Simulation summary

Q: What does TASK give for H interstitial near the SiO₂–Si(111) interface (0.1 Å from interface 2 in a-SiO₂, bonded to 2 Si for q = +1 and to 1 Si for q = -1) (remark: one site in one model; the same calculation in HSE06 missed its lab check)?
A: The ε(+1/-1) − E_VBM, Si is 0.65 eV.

Task: estimate the r2SCAN result for an Li atom inserted into amorphous SrTiO₃ (q = +1, mean over supercells) (remark: a learned potential made the glass).
Answer: Bader atomic charge of Li at the migration starting point 0.89 e, total spin moment at the initial state (IS) of the hop 0 μB, nearest-neighbor distance of Li in the initial state of migration 1.85 Å and strain energy of the glass in the initial state of migration 1.02 eV

Task: estimate the ωB97M-V//ωB97X-D3(BJ) result for gaseous CrS (name: chromium monosulfide) (remark: spin-contaminated).
Answer: S 3p weight in the hole orbital created by vertical ionization 76 %, Cr 3d weight in the hole orbital created by vertical ionization 20 %, fraction of the vertically ionized orbital outside the occupied free-atom shells 4 % and r_rms (ionized orbital, vertical ionization) 1.7 Å

Task: estimate the r2SCAN+rVV10//rev-vdW-DF2 result for the reaction hfac* + O* → CF3C(O)CC(CF3)O* + OH* on Rh(211) (hfac: hexafluoroacetylacetonate) (remark: the same calculation in rev-vdW-DF2 missed its lab check; the barrier may be too low, as DFT didn't follow the whole path; the slab's lower magnetic state isn't used).
Answer: Ea relative to separately adsorbed reactants 1.56 eV